Simulation summary

## WMoS4 (P-6m2), +3% biaxial strain in the (0001) plane
PBE+D3(BJ) results
m_e*: 0.60 m₀

## TiSiC2 (P3m1)
PET-MAD-S 1.6 (machine-learned potential) results
elastic stiffness constant C44: 94.81 GPa